[r²SCAN] AlIn3S2Se4 in P1: ΔE_f = -0.80 eV atom⁻¹
[r²SCAN] Cu2ZnSnSe3S in Cm: density of electronic states g(E) within roughly 0.4 eV on either side of the Fermi level = 0.177 states/eV per atom, highest Gamma-point phonon wavenumber of the calculated cell = 298.0 cm^-1, excess enthalpy over a mechanical mixture of P-42m Cu2ZnSnS4 and P-42m Cu2ZnSnSe4 = 4.381 meV atom⁻¹